DFT results

Pb2Hg3SeTe4 (space group I4mm) by r²SCAN => volume 30.4 Å³ per atom
Nb4Al (space group Fmmm), -0.75% uniaxial deformation along [001] by GGA-PBEsol => volume 17.1 Å³ per atom